Computed values

formula & space group & method & crystallographic density D_x [g/cm^3] & signed distance to the hull of all other phases (positive above) [meV atom⁻¹] & crystal binding energy relative to isolated atoms [eV/atom] \\
\hline
CuAlTeS & I212121 & r²SCAN+rVV10 & 4.65 & 70 & 3.98 \\